Simulation summary

Calculations on Ag2SiO3 (#19) ((001) in-plane biaxial strain of +0.75%) with PBEsol yield a hole effective mass mh* harmonically averaged over directions of 1.613 m_0, an E(ε) − E(0) of 0.245 meV atom⁻¹ and a mean in-plane stress (negative in compression) of 0.539 GPa.
With PBEsol, we obtain for K2BaMnV2O8 (#164) ((11-20) in-plane biaxial strain of +1%) (remark: doubtful) a hole effective mass mh* harmonically averaged over directions of 6.938 m_0.
With HSE06+D3(BJ), we obtain for C12H16Cl4N2O6Pt (P-1) (at 4 GPa) (remark: doubtful) a hole effective mass mh* harmonically averaged over directions of 4.493 m_0.
With r2SCAN, we obtain for PbCd3SeTe3 (Pmm2) (+1% biaxial strain in the (001) plane, other dimensions held) (remark: doubtful) a hole effective mass mh* harmonically averaged over directions of 0.898 m_0.
Calculations on ordered In0.2Al0.8P0.4As0.6 (#44) (with the lattice vectors of InGa4P2As3) with SCAN yield a hole effective mass mh* harmonically averaged over directions of 0.378 m_0.
Calculations on YbI2 (#62) with MGGAC (remark: 4f levels left out) yield a hole effective mass mh* harmonically averaged over directions of 0.746 m_0.
Calculations on C18H14O2S2 (#2) (under 2 GPa) with r2SCAN+D3(BJ) yield a hole effective mass mh* harmonically averaged over directions of 1.316 m_0.
Calculations on C30H12O4 (#2) with HSE06+D3 (remark: doubtful) yield a hole effective mass mh* harmonically averaged over directions of 2.191 m_0.